Calculated properties

GaInO4Zn (P2/m), W_In-Va_Ga associate, cation-ordered model, 6-fold O-coordinated In site, mean neighbour distance 2.19 Å, spin moment 2 μB at charge +2 and 1 μB at charge +1 | HSE06 + one-dimensional multiphonon theory (remark: from an extrapolated curve; other routes probably dominate; such values missed their lab check badly, and real capture can be far faster) | direct non-radiative multiphonon capture cross-section for electrons at 300 K, defect initially in charge state +2: 6.7e-19 cm² | direct non-radiative multiphonon capture cross-section for electrons at 150 K, defect initially in charge state +2: 9.3e-20 cm² | direct non-radiative multiphonon capture cross-section for electrons at 450 K, defect initially in charge state +2: 3.5e-18 cm² | nonradiative electron capture coefficient at 300 K, direct multiphonon emission, for a center initially in charge state +2: 1.6e-11 cm³/s | thermal activation energy of σn near 300 K, electron capture at q = +2: 0.10 eV
a-GaZnO (Ga:Zn = 1:1), O atom (neighbours Ga at 1.85 Å (which has 4 O), Ga at 1.94 Å (4 O), Ga at 2.00 Å (5 O), Zn at 2.13 Å (4 O); 3.28 Å from the defect) at an O vacancy (charge +2; the missing O was bonded to 2 Ga and 1 Zn; nearest metals Ga at 2.7 Å, Ga at 3.2 Å, Ga at 3.3 Å, Zn at 3.4 Å and Ga at 3.5 Å) | HSE06 ΔSCF on r2SCAN geometries (remark: not checked against measurements; a learned potential made the glass; includes a lasting rearrangement of the glass; without the cell's charged background, about 0.2 eV higher per unit of positive charge) | O 1s XPS binding energy shift vs. the mean over O atoms in the defect-free film: 1.04 eV
one helium atom introduced into the amorphous Ti35Si22N43 structure, average over simulation cells, without tunneling correction | RPBE + harmonic transition-state theory on rescaled r2SCAN geometries and vibrations (remark: not checked against measurements; the glass itself settled at a site, which makes this unsure; a most stable site has a host atom moved to another place, and a lower one may have been missed; for H in metallic glasses such barriers are mostly above the measured ones; leaves out a cell whose lowest site has an imaginary mode; a learned potential made the glass; may be off by several orders of magnitude) | log₁₀[D(25 °C)/(m²/s)]: -43.0 | log₁₀[D(100 °C)/(m²/s)]: -35.7 | log₁₀[D(400 °C)/(m²/s)]: -22.9
a-InGaZnO (In:Ga:Zn = 3:1:1), In atom (bonded to 4 O at 2.02 to 2.12 Å), quenched sample no. 7, free of defects | r2SCAN with semicore states (remark: such values missed their lab check, which had only other elements; a learned potential made the glass) | ¹¹⁵In quadrupole coupling C_Q (eQV_zz/h): -285 MHz
clean (111) surface of platinum, intact adsorbed Hf(NMe2)4, 0.94 nm⁻² coverage | r2SCAN on r2SCAN+rVV10 geometries | adsorbate-modified work function: 4.02 eV
a-InGaZnO (In:Ga:Zn = 4:1:1), O atom (bonded to 2 In and 1 Zn; 3.27 Å from the defect) at an O vacancy (charge +2; the missing O was bonded to 3 In; nearest metals In at 2.3 Å, In at 2.5 Å, In at 2.8 Å, In at 3.0 Å and In at 3.1 Å) | LAK on r2SCAN geometries (remark: such values missed their lab check; a learned potential made the glass) | ¹⁷O quadrupole coupling constant (C_Q): 3.96 MHz
Bi-doped β-Ga2O3 (C2/m, 4.17% of Ga sites substituted, 1.6×10²¹ cm⁻³), neutral impurity under periodic boundary conditions, site surrounded by 6 O, site-symmetry group m (Cs), cell held at the undoped r2SCAN lattice, without spin-orbit coupling | LAK on r2SCAN geometries (remark: not checked against measurements) | computed mean energy of the Bi s level in the gap above the valence band edge: 1.38 eV | computed bismuth s gap-level bottom, from the VBM: 1.22 eV | computed top of the Bi s level in the gap above the valence band edge: 1.44 eV | occupation fraction of the Bi s-derived gap state: 100 % | share on Bi of the Bi s level in the gap: 28 %
gas-phase dissociative electron attachment e⁻ + NiCp(OH) → NiCp + OH⁻ | CCSD(T)//ωB97X-D3(BJ) (remark: not checked against measurements) | reaction threshold energy from thermochemistry at 0 K: 2.33 eV
Si(110) with a single hydrogen atom chemisorbed on each first-layer silicon atom, etch step (*Si)(*SiH)2Si• + CH3Cl(g) → (*Si)(*SiH)2SiCl + CH3(g) (the dangling bond taking Cl from CH3Cl), 1.25 nm² slab model | RPBE//r2SCAN+rVV10 (remark: not checked against measurements) | E_ads of the reactant (negative if bound): 0.11 eV | E(separated products) − E(separated reactants): -0.16 eV | reaction energy before product desorption (relative to isolated reactants): -0.11 eV | desorption energy of the gas-phase product: -0.06 eV
an O vacancy with 2 N in place of 2 O beside it near the interface of amorphous HfO2 on amorphous In2O3, 2.0 Å into the amorphous HfO2 from interface 1 | HSE06 hybrid DFT (remark: one site in one model; this method missed its lab check) | isotropic HFCC (14N) of the atom with the largest spin population, charge state +5: 14.7 MHz
hydroxylated anatase TiO2(001), with 4.7 terminal OH per nm², surface O atom (bonded to 2 H and Ti; donating an H bond to Br, donating an H bond to O; 0.1 Å above the adsorbate-free surface's top heavy atom) beside reacted HBr (split into Br (with no bond to the surface) and H (on O)), coverage 0.78 per nm² | r2SCAN on r2SCAN+rVV10 geometries (remark: the real surface's full reconstruction is left out; other products may be lower) | ground-state Bader charge of O: -1.29 e | Bader charge on O in the core-hole state, including the charge of the hole: -0.81 e
hydroxylated β-Ga2O3(010) surface (5.8 terminal OH nm⁻², 5.8 bridging OH nm⁻²), reaction O-In(NMe2)2* + H2O → O-In(NMe2)(OH)* + HNMe2 (co-reactant's ligand exchange; following O-H* + In(NMe2)3 → O-In(NMe2)2* + HNMe2; the grafted In is bonded to one O and two OH of the surface), lateral cell area of 1.37 nm² | r2SCAN+rVV10 (remark: not checked against measurements; other bonds change too) | energy of reaction between isolated reactants and isolated products: 0.01 eV | E_des of the gaseous product: 1.26 eV
one Br atom on free-standing graphene with a single C vacancy whose 3 rim atoms are replaced by N | transition-state theory on HSE06-D3(BJ) on r2SCAN+rVV10 geometries (remark: not checked against measurements; bonds of the sheet break open; the atom probably desorbs more easily than it passes; rough, by a factor of ten or more; no tunnelling) | log_10[k(25 °C)/s⁻¹] for crossing the sheet-penetration barrier from the site where it lands: -99.7 | log_10[k(400 °C)/s⁻¹] for crossing the sheet-penetration barrier from the site where it lands: -37.8
a-InGaO (In:Ga = 2:1), O atom (bonded to 2 In and 1 Ga; to 3 In and 1 Ga without the defect; 2.74 Å from the defect) at an O vacancy holding two H (charge +2; as one H on metal and a hydroxyl; the missing O was bonded to 1 In and 2 Ga; nearest metals Ga at 2.0 Å, Ga at 2.1 Å, In at 2.4 Å, In at 3.0 Å and Ga at 3.7 Å) | r2SCAN meta-GGA (remark: not checked against measurements; a learned potential made the glass; without the cell's charged background, about 0.2 eV higher per unit of positive charge; with the core hole its sign may differ) | initial-state O 1s binding energy relative to the average for oxygen in the defect-free film: 0.26 eV | ΔEB(O 1s, initial state) with respect to the same site in the defect-free cell: -0.35 eV
Ir (Fm-3m), molybdenum impurity atom on the (111) facet, unreconstructed vicinal (332) surface, close-packed B-type steps (triangular microfacet), terrace width 12.5 Å, one Mo atom per 8.1 Å of step length | RPBE on rescaled PBEsol geometries (remark: the same calculation in r2SCAN+rVV10 missed its lab check) | step binding energy (most stable step site vs. most stable terrace site, positive if the step is favored): 0.35 eV | shift in step-edge energy per unit length for terrace-to-step transfer of molybdenum: -43 meV/Å | log₁₀ of the step/terrace Boltzmann population ratio per site at 25 °C (lowest-energy site of each, dilute limit): 6.0 | log₁₀ of the step/terrace Boltzmann population ratio per site at 200 °C (lowest-energy site of each, dilute limit): 3.8 | log₁₀ of the step/terrace Boltzmann population ratio per site at 400 °C (lowest-energy site of each, dilute limit): 2.6
Co(CO)3(NO) adsorbate on a bare m-HfO2(-111) slab, undissociated, 0.76 molecules/nm² | r2SCAN+rVV10 | substrate deformation energy E_def,sub: 1.80 eV | energy cost of distorting the adsorbate from its free geometry to its adsorbed geometry: 1.85 eV | interaction energy between the distorted adsorbate and distorted surface: -5.12 eV | Ec^nl contribution to E_ads: -0.54 eV
α-cristobalite SiO2(101) with 4.9 single silanols per nm², band of the O-H stretch of weakly hydrogen-bonded OH bonded to Si (the higher in wavenumber of 2 such; one mode per cell) at the reacting site before the step Mg-O-H* + Hf(NMe2)4 → Mg-O-Hf(NMe2)3* + HNMe2 (earlier: MgCp2 binds at O-H and loses Cp as CpH, then H2O replaces the grafted group's Cp with OH, releasing CpH), 1.6 nm² cell | rev-vdW-DF2 (remark: other bonds also changed, which the equation doesn't show) | d_avg of the bonds involved in the stretching mode: 0.981 Å
asymmetric 61.9° grain boundary (1 -5 5)/(-7 -1 1) (Σ17) in A15 Mo3Si | DFT (PBEsol) (remark: not checked against measurements) | interfacial energy of the grain boundary: 1.85 J/m^2
Mo (Im-3m), decohesion at a (100) layer of zirconium atoms substituting for molybdenum, 1 Zr per 4 primitive in-plane unit cells (planar density 2.52 × 10¹⁴ cm⁻²), electrically neutral cell, fracture plane between layers initially 1.58 Å apart | PBEsol on rescaled r2SCAN geometries (remark: the same calculation in r2SCAN missed its lab check; may be of another magnetic state) | segregation energy per Zr atom from the bulk to the relaxed fracture surface (negative for an embrittler): -1.14 eV | relative change in relaxed W_sep vs. the pure crystal: -6.6 %
Pt2Si (I4/mmm), freestanding 0.77-nm-diameter nanowire oriented along the [100] direction, 12 atoms per unit cell, composition Pt8Si4 | r2SCAN meta-GGA | broken-bond fraction of the ideal bulk-truncated structure (bulk bonds ≤ 2.97 Å): 29 % | proportion of under-coordinated atoms in the unrelaxed, as-cut geometry: 75 %
hexagonal La2O3 (P-3m1), Hf on La's site next to a vacancy of O, charge -3, spin 1, on the O site with 4 La at a mean 2.39 Å, about Cs symmetry, nucleus: Hf with 3 O at 2.04 Å, part of the defect, 3.44 Å from the atom with the most spin | PBEsol on HSE06 geometries (remark: hardly checked against measurements for such a metal; the ground state is unsure; the isotropic part lacks core polarization) | ¹⁷⁷Hf isotropic hyperfine parameter a_iso: -43.7 MHz | ¹⁷⁷Hf dipolar HFC A_dip (A∥ = A_iso + 2A_dip): -2.46 MHz
Ce_Ga-doped α-Ga2O3 (R-3c) at 6.25% Ga-site occupancy (2.6×10^21 cm^-3), periodic neutral impurities, r2SCAN lattice of the undoped host, spin-orbit coupling neglected | LAK on r2SCAN geometries (remark: not checked against measurements; dopant states pin the Fermi level, so the carrier count is an estimate) | change in energy on doping of the lowest component of the split majority-spin conduction band edge: 0.243 eV | spectral weight of the lowest sublevel of the split conduction band edge (majority spin): 77 % | energy change from undoped to doped crystal for the second-lowest majority-spin sublevel of the conduction band minimum: 0.457 eV | majority-spin spectral weight of the second-lowest level of the split bottom of the conduction band: 9 %
Ru (P63/mmc), interstitial oxygen atom paired with a substitutional phosphorus atom on the ruthenium site, 96-site supercell, pair separation 2.98 Å, 3 common host neighbors, O coordinated by 4 Ru | r2SCAN meta-GGA | excess relaxation volume of the pair over the two separated defects combined: 0.6 Å³ | max. displacement of a matrix atom: 0.40 Å | QTAIM atomic charge q(O): -0.96 e | d_min(O-Ru): 1.87 Å | QTAIM atomic charge q(P): -0.34 e | d_min(P-Ru): 2.50 Å
trivalent Si center back-bonded to two Si atoms and one O atom near the Si(001)/HfO2 interface, 0.6 Å into the Si from interface 2, the lower (001) face of Si against HfO2, total charge 0, reaction: Si-H + H2O → Si-OH + H2 | HISS (remark: one path at one site in one model; more than one step, with one saddle converged; not checked against measurements) | forward reaction barrier: 1.90 eV | activation energy for the reverse reaction, Ea,r: 2.68 eV
solid Fe2(C2H4OSe2)(CO)6 (C2H4OSe2 has SMILES [Se-]COC[Se-]), molecular crystal, space group P21, 2 formula units per primitive cell, an ordered model of a disordered crystal | rev-vdW-DF2 | density: 2.409 g/cm³ | lattice parameter along the unique axis: 13.265 Å | wavenumber of the softest optical mode at Γ: 22 1/cm
SiF4 adsorbed on Si0.5Ge0.5(100), with OH on each dimer's Si and H on its Ge, on alternate sides of the row, coverage 0.82 per nm², intact | HSE06-D3//r2SCAN+rVV10 (remark: not checked against measurements; one random arrangement of the alloy) | adsorbate binding energy Eb (more negative = stronger binding): -0.42 eV
CH3CH2CH2C* → CH3CH2CHC* + H* on the Al-terminated Ni2Al3(10-11) surface | harmonic transition-state theory on rev-vdW-DF2 (remark: this method missed its lab check on barriers) | log10 of the forward rate constant in s⁻¹ at 200 °C: 3.0 | log10 of the forward rate constant in s⁻¹ at 300 °C: 4.8 | log10 of the forward rate constant in s⁻¹ at 400 °C: 6.0 | log10 of the reverse rate coefficient in s⁻¹ per surface site at 300 °C, for unit coverages of the reacting species: 6.0
isolated slab with 6 metal-atom layers built from bulk P21/c HfO2 in the (-111) orientation, clean surfaces, 2 Sm substituting for Hf and 1 O vacancy per 44 Å² cell, dopants in the subsurface (second) cation layer | r2SCAN+rVV10 (remark: not checked against measurements; includes a move of the O vacancy to the surface) | Sm incorporation energy from bixbyite Sm2O3 with monoclinic HfO2 formed: 0.369 eV per Sm | ΔE_vac(doped) − ΔE_vac(undoped) with ΔE_vac taken as dopant-side face minus far face: -0.21 eV
HfZrO4 (Pc), Sc on Hf's site next to Si on Hf's site, polar orthorhombic phase, Hf and Zr in alternate (001) planes, charge -1, C1 symmetry, local vibrational mode: the 2nd highest of 3, mainly a stretch of O-Si | r2SCAN meta-GGA (remark: its lab check passed, but had no case like this; the structure may be metastable in r2SCAN) | ²⁸Si→³⁰Si isotope shift of the harmonic frequency for the defect's Si atom: -7.5 1/cm | harmonic isotopic shift on replacing ¹⁶O with ¹⁸O at a site 1.65 Å from the defect's Si: -28.0 1/cm
a-InZnO (In:Zn = 1:3), Zn atom (bonded to 4 O; 3.08 Å from the defect) at an O vacancy holding one H (charge -1; as H on metal; the missing O was bonded to 1 In and 3 Zn; nearest metals Zn at 1.9 Å, Zn at 2.1 Å, Zn at 2.1 Å, In at 2.2 Å and Zn at 3.1 Å) | HSE06 on r2SCAN geometries (remark: such values missed their lab check; a learned potential made the glass; it may ionize in a larger cell; metals trap two of the electrons, and in HSE06 such forms are almost never as stable as charge +1) | ⁶⁷Zn C_Q: 26.6 MHz
a-InGaZnO (In:Ga:Zn = 2:3:1), 12 O atoms (those within 4 Å of the defect) at an O vacancy (charge +2; the missing O was bonded to 1 In and 2 Ga; nearest metals Ga at 2.0 Å, In at 2.0 Å, Ga at 3.0 Å, Ga at 3.1 Å and Ga at 3.5 Å) | r2SCAN meta-GGA (remark: not checked against measurements; a learned potential made the glass; without the cell's charged background, about 0.2 eV higher per unit of positive charge) | mean O 1s binding energy shift in the initial-state approximation, relative to the same atoms without the defect: 0.22 eV
ClNa (Fm-3m), under (001)[110] shear, all other stress components relaxed | HSE06 on r2SCAN geometries (remark: the same calculation in r2SCAN missed its lab check) | theoretical shear strength estimated at the r2SCAN peak-stress strain: 2.59 GPa